Q: What does r2SCAN give for CsRu2O5(OH) (Cc)?
A: The ρ is 5.31 g/cc, the decomposition energy ΔEd (compound minus competing phases) is -14 meV atom⁻¹ and the energy of cohesion is 4.52 eV atom⁻¹.

Task: estimate the r2SCAN result for SmMg₃N₃ (R3m).
Answer: ρ 4.62 g/cc

Task: estimate the r2SCAN result for K3NCl6 (P3).
Answer: ρ 1.49 g/cc, decomposition energy ΔEd (compound minus competing phases) 68 meV atom⁻¹ and energy of cohesion 2.84 eV atom⁻¹

Q: What does PBE+U give for Li₂MnF₄ (C2/m)?
A: The ρ is 3.01 g/cc.

When AgNO2 (Imm2) is measured, the density is 4.453 g/cm³.
Task: estimate the r²SCAN+rVV10 result for AgNO₂ (silver nitrite) (Imm2).
Answer: ρ 4.99 g/cc, decomposition energy ΔEd (compound minus competing phases) 103 meV atom⁻¹ and energy of cohesion 3.60 eV atom⁻¹

Q: What does PBE give for CrZn (Pm3̄m)?
A: The ρ is 6.81 g/cc, the decomposition energy ΔEd (compound minus competing phases) is 222 meV atom⁻¹, the energy of cohesion is 2.39 eV atom⁻¹ and the electronic density of states at the Fermi level N(EF) is 0.80 per eV per atom.

Q: What does r2SCAN give for NaNi₂O₄ (P2/m)?
A: The ρ is 4.47 g/cc and the energy of cohesion is 4.36 eV atom⁻¹.

Task: estimate the r²SCAN+U result for MnFeF4 (P2/m).
Answer: ρ 4.05 g/cc

As measured, MnO (cubic, Fm-3m) has a density of 5.37 g/cm³ (298 K). As measured, MnO (rock-salt, Fm-3m) has a cohesive energy of 4.75 eV per atom.
Q: What does r2SCAN give for MnO (manganese monoxide) (I4̄m2)?
A: The ρ is 4.61 g/cc and the energy of cohesion is 4.95 eV atom⁻¹.

Task: estimate the r²SCAN+U result for CsFeCrF7 (P21).
Answer: ρ 4.13 g/cc and decomposition energy ΔEd (compound minus competing phases) 11 meV atom⁻¹

Q: What does r²SCAN+rVV10 give for Sr₂Cu₃O₄Cl₂ (I4/mmm)?
A: The ρ is 4.50 g/cc, the decomposition energy ΔEd (compound minus competing phases) is 37 meV atom⁻¹ and the energy of cohesion is 4.57 eV atom⁻¹.

As measured, PbI2 (P-3m1) has a cohesive energy of 2.02 eV per atom (heats of formation). As measured, PbI2 (hexagonal (brucite type), P-3m1) has a density of 6.16 g/cm³.
Task: estimate the PBE result for 6R-lead(II) iodide.
Answer: ρ 5.13 g/cc, decomposition energy ΔEd (compound minus competing phases) -674 meV atom⁻¹ and energy of cohesion 2.53 eV atom⁻¹

Q: What does r²SCAN+U give for Co₂TeO₆ (P2)?
A: The ρ is 6.49 g/cc and the decomposition energy ΔEd (compound minus competing phases) is 36 meV atom⁻¹.

Q: What does r2SCAN give for K3CrSe4 (Fmm2)?
A: The ρ is 3.25 g/cc, the decomposition energy ΔEd (compound minus competing phases) is 110 meV atom⁻¹, the energy of cohesion is 3.03 eV atom⁻¹ and the electronic density of states at the Fermi level N(EF) is 0.61 per eV per atom.

Task: estimate the r2SCAN result for Mn2PN4 (Fd-3m).
Answer: ρ 5.40 g/cc, decomposition energy ΔEd (compound minus competing phases) 64 meV atom⁻¹, energy of cohesion 4.66 eV atom⁻¹ and electronic density of states at the Fermi level N(EF) 0.31 per eV per atom

Task: estimate the r2SCAN result for Zn₂NI (Pnma).
Answer: ρ 5.69 g/cc, decomposition energy ΔEd (compound minus competing phases) -57 meV atom⁻¹ and energy of cohesion 2.59 eV atom⁻¹

Task: estimate the r2SCAN result for Th2InGa2 (P4/mbm).
Answer: ρ 9.60 g/cc, decomposition energy ΔEd (compound minus competing phases) 5 meV atom⁻¹, energy of cohesion 4.60 eV atom⁻¹ and electronic density of states at the Fermi level N(EF) 0.40 per eV per atom

Q: What does r²SCAN+rVV10 give for Lu2SF4 (R-3m)?
A: The ρ is 8.43 g/cc, the decomposition energy ΔEd (compound minus competing phases) is 52 meV atom⁻¹ and the energy of cohesion is 6.15 eV atom⁻¹.

In the lab, NaTaO3 (perovskite type, Pnma) shows a density of 7.119 g/cm³ (X-ray cell volume).
Task: estimate the r²SCAN+rVV10 result for defect pyrochlore sodium tantalum oxide.
Answer: ρ 5.99 g/cc, decomposition energy ΔEd (compound minus competing phases) 125 meV atom⁻¹ and energy of cohesion 6.41 eV atom⁻¹

Q: What does vdW-DF-cx give for Mg(OH)₂·H₂O (C2)?
A: The ρ is 1.98 g/cc.

Task: estimate the r²SCAN+rVV10 result for ThCl₂F₂ (Pnma).
Answer: ρ 5.57 g/cc, decomposition energy ΔEd (compound minus competing phases) -5 meV atom⁻¹ and energy of cohesion 5.67 eV atom⁻¹

Q: What does r²SCAN+rVV10 give for HBr₃ (P2₁)?
A: The ρ is 3.76 g/cc and the energy of cohesion is 1.82 eV atom⁻¹.

Q: What does r2SCAN give for NaAlF4 (P4/mbm)?
A: The ρ is 2.86 g/cc and the energy of cohesion is 4.88 eV atom⁻¹.

Measurements on AuCd (trigonal, P31m) find a density of 14.02 g/cm³ (298 K, X-ray density, X-ray diffraction).
Task: estimate the r2SCAN result for AuCd (P4/m) (no spin).
Answer: ρ 13.63 g/cc, energy of cohesion 2.46 eV atom⁻¹ and electronic density of states at the Fermi level N(EF) 0.22 per eV per atom

Q: What does r2SCAN give for Li₂BaOs₂O₇ (I4/mmm)?
A: The ρ is 7.85 g/cc, the decomposition energy ΔEd (compound minus competing phases) is 51 meV atom⁻¹ and the energy of cohesion is 5.23 eV atom⁻¹.

When Mg2BN2Br (monoclinic) is measured, the density is 3.004 g/cm³ (powder, X-ray density).
Task: estimate the r2SCAN result for Mg₂BN₂Br (C2/c).
Answer: ρ 3.00 g/cc, decomposition energy ΔEd (compound minus competing phases) 6 meV atom⁻¹ and energy of cohesion 4.69 eV atom⁻¹

Q: What does r2SCAN give for AlPS₄ (aluminum thiophosphate) (P4̄2c)?
A: The ρ is 2.01 g/cc, the decomposition energy ΔEd (compound minus competing phases) is -42 meV atom⁻¹ and the energy of cohesion is 3.83 eV atom⁻¹.

Task: estimate the PBE result for BaCrSe₂ (Cmcm).
Answer: ρ 5.02 g/cc, decomposition energy ΔEd (compound minus competing phases) 64 meV atom⁻¹ and energy of cohesion 4.01 eV atom⁻¹

Task: estimate the r2SCAN result for B1 yttrium monotelluride.
Answer: ρ 6.14 g/cc, decomposition energy ΔEd (compound minus competing phases) 36 meV atom⁻¹, energy of cohesion 4.71 eV atom⁻¹ and electronic density of states at the Fermi level N(EF) 0.57 per eV per atom

Q: What does PBE give for BaHf(BO₃)₂ (C2/c)?
A: The ρ is 5.87 g/cc, the decomposition energy ΔEd (compound minus competing phases) is 99 meV atom⁻¹ and the energy of cohesion is 6.82 eV atom⁻¹.

Q: What does r2SCAN give for layered perovskite potassium tetrafluorozincate?
A: The ρ is 3.41 g/cc, the decomposition energy ΔEd (compound minus competing phases) is -5 meV atom⁻¹ and the energy of cohesion is 3.83 eV atom⁻¹.

Q: What does vdW-DF3-opt2 give for ZnSiTe₃ (C222)?
A: The ρ is 5.14 g/cc.